Computed values

InMoTaC (space group P-3m1, No. 164) by GGA-PBEsol => volume 14.8 Å³ per atom
MnVTa (space group Imma, No. 74) by vdW-DF3-opt1 => volume 13.7 Å³ per atom